First-principles data

InCu5 (#187)
functional: LDA
density of states within about 0.2 eV of the Fermi level: 0.255 states/eV per atom

ordered WTe0.25Se1.75 (#8)
functional: r2SCAN+rVV10
remark: doubtful
mean electron effective mass: 0.49 m_e

ZrS2 (#166), -1% isotropic strain within the (0001) plane
functional: r2SCAN+D3(BJ)
lattice constant a: 3.636 Å
lattice constant c: 35.56 Å
density: 3.801 g/cm³
mean distance to the nearest neighbour: 2.555 Å
shortest distance from Zr to its first shell of neighbours: 2.555 Å
longest distance from Zr to its first shell of neighbours: 2.555 Å
lab value: unstrained ZrS2 (hexagonal, P-3m1): density = 3.82 g/cm³ (theoretical density)

Sb2Se2BrCl (#6)
functional: HSE06+D3
volume: 30 Å³/atom